Calculated properties

Formula & Space group & System & Method & Theoretical E$_g$ (direct) [eV] \\
\hline
potassium niobium oxide & R$\bar{3}$ & - & DD-r²SCANH & 6.926 \\
tetragonal KN3 & I4/mcm & -3% uniaxial strain along [100] & MS1 & 4.612 \\